Simulation summary

Crystal & Theory & Result & experiment \\
\hline
kesterite Ag2ZnSnTe4 & r²SCAN+rVV10 & density 5.98 g/cm³; energy above competing phases 18 meV/atom; cohesive energy 2.92 eV/atom & - \\
fluorite-type cobalt disilicide & r2SCAN & density 5.09 g/cm³; energy above competing phases -82 meV/atom; cohesive energy 5.09 eV/atom; states at Fermi level 0.32 per eV per atom & density = 4.9 g/cm³ (300 K), cohesive energy = 341.1 kcal/mol (latent heat of sublimation) \\